At the ωB97M(2)//PBE0-D3(BJ) level, the gas-phase reaction Zn(Me-amd)2 + H2O → Zn(OH)(Me-amd) + HMe-amd (Me-amd: N,N'-dimethylacetamidinato) (remark: not checked against measurements) shows a reaction enthalpy at 298 K of 38.8 kJ/mol.